Crystal & Space group & Theory & Heat of formation [eV atom⁻¹] \\
\hline
IrAl$_{6}$Si$_{2}$ & P-62m, No. 189 & DFT-r2SCAN & -0.27 \\